When Be1 Te1 [F-43m] (face: (1 0 0), rich: Te) is calculated with r2SCAN+rVV10, the surface energy of the lowest termination of (100) at the Te-rich limit is 0.37 J/m².